According to r²SCAN, an additional H atom in a-Ta4N5 (before zero-point correction, for one supercell, atom in its lowest-energy position 2.01 Å, 2.24 Å and 2.31 Å from three nearby Ta atoms) (remark: not checked against measurements; a learned potential made the glass) has a solution energy at the most stable site (per atom, from H2 gas) of -0.25 eV.
At the ωB97X-D3(BJ) level, gaseous ZrCl2(NEtMe)⁻ (singlet, anion of: dichloro(ethylmethylamido)zirconium) shows a zero-point energy of 3.043 eV.
At the RPBE-D3//r2SCAN+rVV10 level, benzaldehyde adsorbed on α-cristobalite SiO2(101) with 2.4 OSiMe3 and 2.4 OH per nm² (coverage 0.61 per nm², intact) (remark: not checked against measurements; distant slab atoms move, so it may depend on the cell's size; one of several forms of this termination; at best metastable, as a reacted form is lower in r2SCAN+rVV10) shows an adsorption energy (negative if bound) of -0.69 eV.
According to r2SCAN + T-matrix, manganese at the silicon position (Mn_{Si}) in 4H-silicon carbide (space group P6_3mc, hexagonal) (quasicubic silicon position in the 4H lattice, net charge -2, spin magnetic moment 5 μB) (remark: not checked against measurements; the defect's scattering is probably a little low; a weak resonance can come from the cell's size; leaves out scattering by the defect's spin or reorientation) has a resonant phonon-scattering frequency of 5.6 THz.
According to ωB97M-V/SMD//B3LYP-D4, the second intermediate in the aqueous cleavage of the Si-N bond of Si(NH2)F2-N(SiH3)2 (a cluster model of silicon nitride) by OH⁻ (3 further explicit waters, etchant at 1 mol/L, associative path; at this point: adduct) has a Si-N Wiberg bond order (bond to the leaving group) of 0.70, an intrinsic atomic orbital charge on the central Si of 1.89 e, an intrinsic atomic orbital charge on the leaving N of -1.34 e and a Si-O Wiberg bond order (new bond) of 0.79.
According to r²SCAN, an O atom (bonded to 1 In and 3 Zn; 2.80 Å from the defect) at an O vacancy (charge +2; the missing O was bonded to 1 In, 1 Ga and 2 Zn; nearest metals Ga at 1.9 Å, In at 2.4 Å, Zn at 2.4 Å, Zn at 2.9 Å and Zn at 3.0 Å) in In-Ga-Zn oxide (amorphous, 3:1:2 metal atomic ratio) (remark: not checked against measurements; a learned potential made the glass; includes a lasting rearrangement of the glass; without the cell's charged background, about 0.2 eV higher per unit of positive charge; with the core hole its sign may differ) has an initial-state O 1s binding-energy shift (relative to its element's mean in the defect-free film) of 0.00 eV and an initial-state O 1s binding-energy shift (relative to the same atom without the defect) of -0.31 eV.
According to rev-vdW-DF2//r2SCAN+rVV10, the etch step (*Si)SiI3 + I(g) → *Si• + SiI4(g) (I• breaking the last Si-Si back bond) on Si(111) capped by a monolayer of H, one on each topmost Si (lateral cell area of 1.15 nm²) (remark: not checked against measurements; its electronic state is in doubt; without the halogen atom's spin-orbit coupling) has a reaction energy (from the separated reactants to the adsorbed products, before desorption) of -0.70 eV.
At the transition-state theory with Eckart tunneling on ωB97M-V//ωB97X-D3(BJ) level, the gas-phase silylation reaction GeH4 + Si2H6 → GeH3SiH3 + SiH4 (remark: not checked against measurements) shows a log10 of the reaction probability per collision (100 °C, high-pressure limit) of -44.6, a log10 of the reaction probability per collision (200 °C, high-pressure limit) of -35.8, a log10 of the reaction probability per collision (300 °C, high-pressure limit) of -30.0 and a log10 of the reaction probability per collision (400 °C, high-pressure limit) of -25.9.
At the PBEsol + Landauer transport level, the face-centred cubic Rh(111) contact with a 6-atomic-layer rocksalt-structure TiN(001) interlayer (stack listed bottom to top, 16:11:16 surface unit cells, maximum strain 1.6%, twist between close-packed rows of successive crystals 4° then 4°, leads twinned) (remark: the same calculation in r2SCAN missed its lab check on sharp joins of pure metals; an idealized interface; its magnetic state is unsure) shows a specific resistance of 3.81 fΩ m², a mean electron reflection probability of 89.4 % and a Landauer conductance per area of 0.2347 ×10¹⁵ S/m².
At the rev-vdW-DF2 level, the elementary step IrF5* + AlH3F* → IrHF5* + AlH2F* on Al/Ir-terminated IrAl(110) (remark: this method puts whole depositions too far uphill; a bond is so stretched that an adsorbate may be little more than its pieces) shows a reaction energy (each species adsorbed separately) of 0.55 eV.
At the HSE06 level, the aluminum interstitial (Al_{i}) in B-tantalum pentoxide (space group C2/c, monoclinic) (remark: this charge state isn't settled) shows a distance from the Al atom to its nearest neighbour, O (charge +3) of 1.85 Å and a distance from the Al atom to its nearest neighbour, O (charge +2) of 1.84 Å.
According to CCSD(T) with measured sublimation enthalpies, the reaction 6 MoOCl3(g) → Mo(s) + 4 MoOCl4(g) + MoO2Cl2(g) has a reaction enthalpy at 298 K of -0.01 eV.
At the r2SCAN+rVV10 level, a single F atom on pristine α-Al2O3(0001) (remark: not checked against measurements; may depend on the cell and k-mesh) shows an adsorption energy from the free atom (negative if bound) of -3.411 eV.
According to RPBE//rev-vdW-DF2, the reaction Al(Me-amd)(CH3)2* → Al(Me-amd)(CH3)* + CH3* on Co(0001) (Me-amd: N,N'-dimethylacetamidinate) (remark: an earlier saddle may be higher; only an estimate, as no saddle converged; the reactant is unbound in this method, so this means little) has an activation barrier from the adsorbed reactant of 0.95 eV.
According to r²SCAN, H migration by the interstitial mechanism in AuAl2 (space group Fm-3m) (at the highest saddle for diffusion in three dimensions, H next to 2 Al and 2 Au) (remark: rough, from a coarse k-mesh) has a relaxation volume of 3.4 Å³.
At the rev-vdW-DF2//r2SCAN+rVV10 level, the etch step (*Ge)SiCl3 → *GeCl + SiCl2(g) (SiCl2 leaving; once the site has reacted with 2 Cl2) on Cl/Si0.5Ge0.5(100)-(2×1) at a coverage of one Cl on each dimer atom (at the Si that starts bonded to Cl at 2.07, Cl at 2.07, Cl at 2.08, Cl at 2.69 and Ge at 2.55 Å, whose 2.07 Å bond breaks, whose 2.55 Å bond breaks, 1.22 nm² cell) (remark: r2SCAN+rVV10 missed its lab check on barriers; includes the strain of a crowded layer; one random arrangement of the alloy; other bonds change too) shows an overall barrier (largest rise from any state to a later one, desorption included) of 1.08 eV.
According to LAK on r2SCAN geometries, an O atom (bonded to 1 In and 3 Zn at 1.91 to 2.25 Å) in In-Ga-Zn oxide (amorphous, 1:1:4 metal atomic ratio) (pristine structure from quench run 2) (remark: such values missed their lab check; a learned potential made the glass; the sign means little, as η is near 1) has a quadrupole coupling C_Q of ¹⁷O of -0.64 MHz.
According to rev-vdW-DF2, cyclo[C(CH3)(SiCl3)CHCHCHCH]* → MeCp* + SiCl3* on Si-terminated PtSi(011) (b < a < c) (remark: further bonds break past the saddle) has a C-Si distance in the transition state (breaking bond) of 2.67 Å, a magnitude of the transition state's imaginary frequency (rigid slab) of 156 cm-1, a net Bader charge on the adsorbate in the transition state of -1.32 e and a zero-point correction to the forward barrier of -0.08 eV.
At the rev-vdW-DF2 level, Al-doped Ir(100) (one substitutional dopant, site 1.8 Å below the surface) (remark: this method missed its lab check on pure metals; the real surface reconstructs, unlike this one) shows a substitution energy (Al taken from solid Al, Ir returned to solid Ir) of -1.48 eV and a segregation energy (from the like site 3.8 Å deep, negative if this site is favored) of -0.22 eV.
According to optB88-vdW//rev-vdW-DF2, the Nb(N(CH3)2)4 adsorbate on the Si-terminated NbSi2(10-12) slab (remark: the same calculation in rev-vdW-DF2 missed its lab check) has a formation energy (against Nb(s), CH4(g), NH3(g) and H2(g)) of 4.61 eV.
According to r²SCAN, O interstitial in amorphous In-Ga-Zn-O (In:Ga:Zn = 1:4:1) (charge -2, as an oxide ion, with O bonded to Ga at 1.83 Å, Ga at 1.94 Å, Ga at 2.04 Å) (remark: a learned potential made the glass) has a highest harmonic wavenumber of the defect's atoms, with the host held of 624 cm-1 and a Bader charge of that O of -1.34 e.
According to r2SCAN+rVV10//rev-vdW-DF2, CHNH2* → CHNH* + H* on the Al-terminated RuAl(100) surface (remark: not checked against measurements) has a reaction energy (each species adsorbed separately) of -0.26 eV.
According to RPBE, a 6-atom silver cluster on oxygen-covered Ru(0001) (1/4 monolayer, hcp hollows, 2×2) (no chemical reaction with the support) (remark: the same calculation in r2SCAN+rVV10 missed its lab check; a larger cell may hold a lower, longer shape) has an energy of the heaped or upright form less the flat-lying form of -0.15 eV.
According to LAK with a full core hole on r2SCAN geometries, an O atom (neighbours Ga at 1.88 Å (which has 5 O), Ga at 1.89 Å (5 O), Ga at 1.91 Å (5 O)) in non-crystalline Ga2O3 (defect-free quenched configuration #4, spectral broadening 1 eV, measured ZnO peak used as the energy calibration standard) (remark: not checked against measurements; a learned potential made the glass) has a peak cross-section of the O K-edge absorption (1st of 3 peaks) of 1.18 Mb, a peak cross-section of the O K-edge absorption (2nd of 3 peaks) of 1.06 Mb and a peak cross-section of the O K-edge absorption (3rd of 3 peaks) of 0.38 Mb.
According to HSE06 ΔSCF on r2SCAN geometries, a Ga atom (neighbours O at 1.80, 1.83 and 1.90 Å; H at 1.64 Å; nearest metal Zn at 3.07 Å; 1.64 Å from the defect) at an O vacancy holding two H (charge +2; as one H on metal and a hydroxyl; the missing O was bonded to 2 Ga and 1 Zn; nearest metals Ga at 1.8 Å, Zn at 1.9 Å, Ga at 2.4 Å, In at 2.8 Å and Zn at 3.6 Å) in a-InGaZnO4 (cooling rate 270 K/ps) (remark: not checked against measurements; a learned potential made the glass; includes a lasting rearrangement of the glass; without the cell's charged background, about 0.2 eV higher per unit of positive charge) has a core-level Ga 2p binding-energy shift (relative to its element's mean in the defect-free film) of 0.34 eV.
According to r2SCAN-D4//ωB97X-D3(BJ), the S(O)H2 + O channel of gas-phase SO2H2 dissociation (remark: not checked against measurements) has a bond dissociation energy at 0 K of 4.49 eV.
At the ωB97X-D3(BJ) level, gaseous GaEt2⁺ (singlet, cation of: diethylgallium) shows a Ga-C distance (center to ligand) of 1.922 Å and a C-Ga-C angle of 179 degrees.
According to r2SCAN-D4/SMD//B3LYP-D4, the aqueous oxidation of the Si-H bond of Si(OSiH3)3-H (a cluster model of silicon's native oxide) by H2O2 with HF (extra explicit H2O: 3, etchant: 1 M and preassociated, oxidation: multistep) (remark: this method missed its lab check; the change with temperature is unreliable) has a log10 of the Eyring rate per bond in s⁻¹ (80 °C, 1 mol/L of preassociated etchant) of 0.6.
According to transition-state theory on r2SCAN+rVV10, one NH3 molecule in amorphous SiBCN (hydrogen content 8 at.%, cell composition Si28B24N54C8H10) (at one cell's bottleneck, in a ring of 6 Si, 3 B, 2 C and 7 N atoms, centred 1.44 Å from the nearest atom of the undisturbed glass, closest contact N to H 1.99 Å) (remark: not checked against measurements; the glass is a bond-switching model; for the intact gas, which may also react with the glass; uncertain by an order of magnitude or more; a real film may be far more permeable) has a log10 of the permeability in mol/(m s Pa) (that cell's, dilute gas, 200 °C) of -23.0 and a log10 of the permeability in mol/(m s Pa) (that cell's, dilute gas, 400 °C) of -20.8.
According to rev-vdW-DF2//r2SCAN+rVV10, I-covered Cu(111) at a coverage of 13.7 I atoms/nm², starting from the clean surface (lateral cell area of 0.66 nm²) (remark: a rebuilt layer, which a real surface needn't reach; r2SCAN+rVV10 missed its lab check on level shifts; r2SCAN+rVV10's magnetism here may be an artefact) has a work function of 5.86 eV and a change in work function from the unmodified surface of 0.80 eV.
At the PW6B95-D3(BJ)//ωB97X-D3(BJ) level, the gas-phase abstraction NiCl2 + CH3 → NiCl + CH3Cl (remark: the same calculation in ωB97M-V missed its lab check on activation energies) shows a transition-state enthalpy at 298 K (relative to the separated reactants, doublet path, step 1 of 2) of -40.7 kJ/mol.
At the HSE06 level, an O vacancy with added F near the interface of amorphous Al2O3 on bixbyite In2O3(001) (4.7 Å into the bixbyite In2O3 from interface 1) (remark: one site in one model; not checked against measurements) shows a binding energy (positive if bound) relative to a free F atom (charge +1 before and after) of 5.72 eV, a binding energy (positive if bound) relative to a free F atom (Fermi level at the VBM of bixbyite In2O3) of 3.12 eV, a binding energy (positive if bound) relative to a free F atom (Fermi level at mid-gap of bixbyite In2O3) of 4.42 eV and a binding energy (positive if bound) relative to a free F atom (Fermi level at the CBM of bixbyite In2O3) of 5.72 eV.